Simulation summary

Task: estimate the r²SCAN+rVV10 result for RbICl4 (I4/mcm).
Answer: electron mass (in the ab plane) 1.9 m_e and electron mass (along c) 0.79 m_e

Task: estimate the r²SCAN+U result for NiIrSbO6 (P42nm).
Answer: electron mass (in the ab plane) 1.6 m_e and electron mass (along c) 18 m_e

Task: estimate the r²SCAN result for Bi6ScNb3O18 (P1).
Answer: electron mass (along b) 0.66 m_e and electron mass (along a) 1.3 m_e

Q: What does r²SCAN give for Ba2(BO3)Cl (P-3m1)?
A: The electron mass (in the ab plane) is 0.55 m_e and the electron mass (along c) is 0.86 m_e.

Q: What does r²SCAN+rVV10 give for CsRbB2Br8 (P-3)?
A: The electron mass (in the ab plane) is 0.51 m_e and the electron mass (along c) is 0.58 m_e.

Task: estimate the r²SCAN result for SrCu2Se2 (P-3m1).
Answer: electron mass (in the ab plane) 0.14 m_e and electron mass (along c) 0.16 m_e

Q: What does r²SCAN give for RbKF6 (C2/m)?
A: The electron mass (along b) is 0.11 m_e.

Q: What does r²SCAN+rVV10 give for Rb3K2InBr6 (C2/m)?
A: The electron mass (along b) is 0.38 m_e, the electron mass (along c) is 0.69 m_e and the electron mass (normal to the bc plane) is 34 m_e.

Task: estimate the r²SCAN+rVV10 result for CaWO4·2H2O (C2/c).
Answer: electron mass (at 16° from a) 2.0 m_e, electron mass (along b) 3.3 m_e and electron mass (at 16° from the normal to the ab plane) 4.9 m_e

Q: What does r²SCAN give for CsRbAt2O6 (Pm)?
A: The electron mass (along c) is 0.31 m_e, the electron mass (along b) is 0.42 m_e and the electron mass (along a) is 0.83 m_e.

Task: estimate the r²SCAN result for Na3Ho3SnS8 (R-3m).
Answer: electron mass (in the ab plane) 0.27 m_e and electron mass (along c) 1.2 m_e

Task: estimate the r²SCAN+rVV10 result for C14H16F2O2 (P-1).
Answer: electron mass (at 21° from [1−10]) 2.6 m_e, electron mass (at 7° from [110]) 7.3 m_e and electron mass (at 6° from the normal to the ab plane) 27 m_e

Task: estimate the r²SCAN+U result for KNaUBr6 (P-31c).
Answer: electron mass (in the ab plane) 29 m_e

Task: estimate the r²SCAN+U result for NiSnO3 (nickel(II) stannate) (R3c).
Answer: electron mass (in the ab plane) 0.30 m_e and electron mass (along c) 0.29 m_e

Task: estimate the r²SCAN+rVV10 result for C8H16Cl2N2OPtS (P-1).
Answer: electron mass (at 6° from [1−1−1]) 6.1 m_e and electron mass (at 16° from [1−11]) 22 m_e

Task: estimate the r²SCAN result for Ba2Sn(OH)8 (P2_1/c).
Answer: electron mass (at 6° from a) 0.45 m_e, electron mass (along b) 0.46 m_e and electron mass (at 6° from the normal to the ab plane) 0.49 m_e